crystal & system & method & remark & result \\
\hline
a-GaZnO (Ga:Zn = 1:2) & O atom (bonded to 1 Ga and 3 Zn; 3.44 Å from the defect) at interstitial H (charge -1; as a hydroxyl; nearest metals Zn at 2.4 Å, Zn at 2.4 Å, Ga at 2.5 Å, Zn at 2.9 Å and Zn at 3.1 Å) & DFT-r2SCAN & not checked against measurements; a learned potential made the glass; metals trap two of the electrons, and in HSE06 such forms are almost never as stable as charge +1; includes a lasting rearrangement of the glass; without the cell's charged background, about 0.2 eV higher per unit of positive charge; with the core hole its sign may differ & O 1s binding energy shift in the initial-state approximation, relative to the O mean in the pristine film -0.06 eV; O 1s binding energy shift without final-state effects, relative to the same atom in the absence of the defect -0.03 eV \\
rearranged form of amorphous SiO2 with F & one impact of a neutral 25 eV Xe atom, incident along the normal, on a line that passes 0.56 Å from F 1.4 Å below the top and 0.92 Å from Si 2.3 Å below the top, slab at 0 K & r2SCAN+rVV10 on r2SCAN geometries & not checked against measurements; the slab is thin for this impact; one trajectory, not a mean; a learned potential made the glass & total-energy difference, final state (relaxed slab, departed species at rest) minus initial state (undisturbed slab, free projectile) 3.93 eV \\